the reaction Co(CH2CHCH2)(CO)3* → Co(CH2CHCH2)(CO)2* + CO* on Si-terminated CoSi2(111) precovered with 8.1 H per nm², 1.49 nm² cell | optB88-vdW//rev-vdW-DF2 (remark: the same calculation in rev-vdW-DF2 missed its lab check on clean surfaces' barriers; the layer has a lower arrangement that the search missed) | ETS − EIS, with the adsorbed reactant as initial state: 0.21 eV
O3 W1 (P2₁/c), Rh-on-W substitution | HSE06 (remark: a further charge may be stable) | highest thermodynamically stable charge state: 3 e | q_min (lowest stable charge state): -3 e
Si2 Ti1 (Fddd), freestanding 1.24 nm thick membrane with (111) surface orientation, made, with a the shortest axis and c the longest, 20 atomic layers, both faces Si-terminated and cut 0.28 Å above the next Si layer, with 4.4 N atoms/nm² adsorbed in an ordered layer on the top face | r²SCAN (remark: not checked against measurements; for the clean film: partly reconstructed from the ideal cut) | adsorption energy per N atom relative to ½ N₂ (negative = bound, no ZPE): -1.34 eV
a-InGaZnO₄ dosed with 6.0 HCl per nm², starting from the bare surface, recoil ejection of ZnCl from the surface, kick along the outward normal to the group ZnCl as a whole, which has 1 Zn-O and 2 Zn-Cl bonds to the surface and whose Zn lies 1.76 Å below the highest atom, 1.16 nm² cell at 0 K, one trajectory after a recoil of 4.814 eV | r2SCAN molecular dynamics (remark: may be off, as the trajectory didn't conserve energy well; a learned potential made the glass) | off-normal angle of the ZnCl₂ trajectory as it gets clear of the surface: 47 degrees | lateral KE of the ejected ZnCl₂ as it comes clear: 0.30 eV | rotational and vibrational kinetic energy of ZnCl₂ on leaving the surface: 1.03 eV | total kinetic energy of the slab atoms at the moment the ZnCl₂ comes clear: 0.89 eV | max. displacement in the slab as the ZnCl₂ group gets clear: 1.14 Å
Ni(CO)₄* → Ni(CO)₃* + CO* on Si-terminated NiSi₂(111) with 5.2 CH₃ nm⁻² preadsorbed, 1.15 nm² cell | r2SCAN+rVV10//rev-vdW-DF2 (remark: the same calculation in rev-vdW-DF2 missed its lab check on clean surfaces' barriers; it binds differently on the clean surface) | difference in gas-referenced transition-state energy between the covered and clean surfaces (covered − clean): -0.05 eV
amorphous In-Ga oxide (In:Ga = 1:2), Ga atom (bonded to 4 O; to 5 O without the defect; 3.17 Å from the defect) at an O vacancy holding one H (charge -1; as H on metal; the missing O was bonded to 2 In and 1 Ga; nearest metals Ga at 1.6 Å, In at 2.4 Å, In at 2.5 Å, Ga at 3.2 Å and Ga at 3.4 Å) | r²SCAN (remark: not checked against measurements; a learned potential made the glass; metals trap two of the electrons, and in HSE06 such forms are almost never as stable as charge +1; includes a lasting rearrangement of the glass; without the cell's charged background, about 0.2 eV higher per unit of positive charge; with the core hole its sign may differ) | ΔEB(Ga 1s, initial state) with respect to the pristine-film Ga average: -0.19 eV | initial-state Ga 1s core-level binding energy shift relative to the same atom in the defect-free structure: -0.25 eV
elementary step Pt(PF₃)* → PF₃* + Pt* on an Si-terminated PtSi(011) slab (lattice setting b < a < c) carrying 10.1 preadsorbed Si per nm², 1.58 nm² cell | r2SCAN+rVV10//rev-vdW-DF2 (remark: the same calculation in rev-vdW-DF2 missed its lab check on clean surfaces' barriers; the surface itself rearranges; the saddle has no imaginary mode on a rigid slab) | reverse barrier referenced to the products adsorbed separately: 0.85 eV
initially bare W(110), then modified (added F: 1.2 per nm²), recoil ejection of WF from the surface, kick along the outward normal to the group WF as a whole with ligands that it shared with its neighbours, which has 10 W-W and 1 F-W bonds to the surface and whose W lies 1.62 Å below the highest atom, 0.85 nm² cell at 0 K, one trajectory after a recoil of 11.43 eV | r2SCAN molecular dynamics | maximum restoring force on WF: 4.79 eV/Å | vertical displacement of WF at maximum force: 1.78 Å | off-normal angle of the WF trajectory as it gets clear of the surface: 16 degrees | lateral KE of the ejected WF as it comes clear: 0.04 eV | rotational and vibrational kinetic energy of WF on leaving the surface: 0.19 eV | total kinetic energy of the slab atoms at the moment the WF comes clear: 0.55 eV
slab model of the orthorhombic Pca21 Hf₀.₅Zr₀.₅O₂ (001) surface (free-standing, 6 cation layers), polar axis c, Hf and Zr in alternate planes, with 1 × (F⁻ added on the positive face and H⁺ added on the negative face) per 26 Å² cell | HSE06 on r2SCAN+rVV10 geometries (remark: not checked against measurements; rough, as the bare film leaves this phase) | HF adsorption energy per pair of charges placed on the faces, relative to the clean slab (negative if exothermic): -0.635 eV
SiO2 on the polar faces of GaN, Ga atom (bonded to 1 O at 1.89 Å and 3 N at 1.89 to 1.95 Å; bonded to the added O; 1.5 Å into the GaN from the interface at the N face (000-1) of GaN) at an N dangling bond (backed by three Ga) with O in place of the N (charge 0; 1.1 Å into the GaN from the interface at the N face (000-1) of GaN) in a stack | r2SCAN ΔSCF on HSE06 geometries (remark: atoms' shifts narrowly missed their lab check; one small model of the interface) | Ga 2p binding energy shift referenced to the average in the interior of defect-free GaN: 0.20 eV
Ga1 N1, complex formed by a F interstitial defect and a H interstitial defect, net spin 1 μB at charge +1 and 0 μB at charge 0, in a metastable form at charge 0 | HSE06 + one-dimensional multiphonon theory (remark: the same atoms are lower as another defect; from an extrapolated curve; such values missed their lab check badly, and real capture can be far faster) | σp (direct multiphonon, 300 K, q = 0): 1.7e-22 cm² | σp (direct multiphonon, 450 K, q = 0): 6.5e-20 cm² | nonradiative hole capture coefficient at 300 K, direct multiphonon emission, for a centre initially in charge state 0: 1.7e-15 cm³/s | activation energy of the hole capture cross section near 300 K for charge state 0: 0.46 eV
In-Ga-Zn oxide (amorphous, 5:1:6 metal atomic ratio), In atom (bonded to 6 O; 2.66 Å from the defect) at interstitial H (charge +1; as a hydroxyl; nearest metals In at 2.6 Å, In at 2.7 Å, In at 2.7 Å, Zn at 2.9 Å and Ga at 2.9 Å) | HSE06 on r2SCAN geometries (remark: such values missed their lab check, which had only other elements; a learned potential made the glass; includes a lasting rearrangement of the glass) | ¹¹⁵In nuclear quadrupole coupling constant (C_Q): 298 MHz
a-GaZnO (Ga:Zn = 1:2), O atom (bonded to 1 Ga and 3 Zn; to 1 Ga and 2 Zn without the defect; 3.34 Å from the defect) at interstitial H (charge +1; as a hydroxyl; nearest metals Zn at 2.3 Å, Zn at 2.4 Å, Ga at 2.6 Å, Zn at 2.7 Å and Zn at 3.1 Å) | r²SCAN (remark: not checked against measurements; a learned potential made the glass; includes a lasting rearrangement of the glass; without the cell's charged background, about 0.2 eV higher per unit of positive charge; with the core hole its sign may differ) | ΔEB(O 1s, initial state) with respect to the pristine-film O average: 0.29 eV | initial-state O 1s core-level binding energy shift relative to the same atom in the defect-free structure: 0.09 eV
antiferrodistortive SrTiO₃, Nb-on-Ti substitution, charge +1, atom: O with 1 Nb at 1.96 Å, 1 Ti at 2.01 Å and 4 Sr at 2.67 to 2.94 Å, 2.0 Å from the defect | r2SCAN ΔSCF (remark: such values missed their lab check) | O 1s BE shift referenced to the same crystallographic site in the pristine host: 0.32 eV | O 1s core-level shift with respect to the site-averaged pristine bulk value: 0.32 eV | O 1s initial-state CLS vs. the equivalent site in defect-free bulk: 0.26 eV | final-state contribution to the O 1s core-level shift relative to the same site in the perfect crystal: 0.06 eV
MoSi2 (I4/mmm), free-standing 2.94 nm thick (110) film, 13 atomic layers, with 5.6 N atoms/nm² adsorbed in an ordered layer on the top face, 300 K, current along [1-1-1], by projection on atomic spheres | r²SCAN | fraction of the ballistic conductance carried by surface states (more than 75% of their weight within 5 Å of the surface): 47 %
(100) slab in vacuum with 8 cation layers cleaved from bulk rock-salt AlN (space group Fm-3m), 2×2 cell, with 3 H2O taken up on each face per 32 Å² cell | one-shot HSE06 on r2SCAN+rVV10 orbitals and geometries (remark: not checked against measurements; it may have no barrier to the lower form; sensitive to the arrangement of H; only metastable; the k-mesh can miss a band edge) | electron affinity measured from the bulk EC to the mean of the two surface vacuum levels: -0.32 eV
gaseous ZrEt4, name: tetraethylzirconium | binary-encounter-Bethe (BEB) theory on G0W0 levels//ωB97X-D3(BJ) (remark: not checked against measurements) | total electron ionization cross section at 10 eV: 0.780 Å² | total electron ionization cross section at 12 eV: 2.17 Å² | total electron ionization cross section at 15 eV: 5.77 Å² | total electron ionization cross section at 20 eV: 13.0 Å² | total electron ionization cross section at 30 eV: 22.9 Å² | total electron ionization cross section at 50 eV: 30.2 Å²
solid Ga2(NHtBu)2Cl4, molecular crystal, space group P21/c, 2 formula units per primitive cell | PBE0-D4//rev-vdW-DF2 (remark: the same calculation in rev-vdW-DF2 missed its lab check on differences between like compounds; melting and decomposition are ignored; this method overstates metal-organics' vapor pressures, on average over tenfold; a very soft mode may overstate the entropy and pressure) | log₁₀[p_vap(100 °C)/Pa]: 0.9
a-InZnO (In:Zn = 5:1), O atom (neighbours Zn at 1.88 Å (which has 4 O), In at 2.03 Å (5 O), In at 2.08 Å (5 O); 2.62 Å from the defect) at an O vacancy holding one H (charge +1; as H on metal; the missing O was bonded to 3 In; nearest metals In at 2.0 Å, In at 2.3 Å, In at 2.3 Å, Zn at 3.0 Å and In at 3.4 Å) | HSE06 on r2SCAN geometries (remark: such values missed their lab check; a learned potential made the glass) | ¹⁷O QCC (C_Q): 4.42 MHz | electric-field-gradient (EFG) asymmetry η: 0.54
Ru(CH2CHCHCH2) adsorbed on Ru(10-15) precovered with 8.9 O per nm², 1.35 nm² cell | RPBE//rev-vdW-DF2 (remark: the same calculation in rev-vdW-DF2 missed its lab check on clean surfaces; the layer rearranges into a higher form than its reference, and a lower one may exist; the search may have missed a lower arrangement of the layer) | ΔEf (vs. Ru(s), CH₄(g), H₂(g)): 4.91 eV
a single P adatom on bare TiN(111), ending in Ti | rev-vdW-DF2 (remark: the same calculation in r2SCAN+rVV10 missed its lab check on barriers; the search for paths was incomplete; the program warned about an electronic state) | Ea for hopping along the fast-diffusion direction: 0.228 eV
substitutional Sn at the Si site 0.7 Å below the Si/Ti-terminated TiSi(210) surface, axes b < c < a | r2SCAN+rVV10 on rescaled rev-vdW-DF2 geometries (remark: the same calculation in rev-vdW-DF2 missed its lab check on pure metals) | substitutional energy of Sn at the Si site (reference states: crystalline α-Sn and Si): 0.97 eV | impurity segregation energy, E(this site) − E(same site type 5.0 Å deep): -1.03 eV
first intermediate along the aqueous OH⁻-mediated breaking of the Si-Si bond in SiH(SiH₃)₂-SiH₃ (model cluster for silicon), 4 further explicit waters, etchant at 1 mol/L, associative path; at this point: adduct | B3LYP-D4/C-PCM | r(Si–Si_leaving): 2.343 Å | Si-O bond length (entering group): 1.902 Å | ∠(new bond, bond to LG): 96 degrees
amorphous SiO2 with 2.1 OSiMe3 and 2.1 OH per nm², etch step (*O)3Si(OSi(CH3)3) + HF(g) + NH3(g) → (*O)2SiF(OSi(CH3)3) + *OH + NH3(g) (HF breaking the Si-O back bond, with NH3 as the proton's relay), at the Si that starts bonded to O at 1.59, O at 1.61, O at 1.65 and O at 1.65 Å, whose 1.61 Å bond breaks, 1.45 nm² cell | r2SCAN+rVV10 (remark: not checked against measurements; one patch of a glass that a learned potential made; one site of one small amorphous model) | E_coads (both molecules before reaction, negative when bound): -1.55 eV | reaction energy from separated reactants to separated products: -0.25 eV | reaction energy ΔE at the most favourable site found (isolated reactants to isolated products): -1.53 eV | reaction energy from separated reactants to adsorbed products: -0.90 eV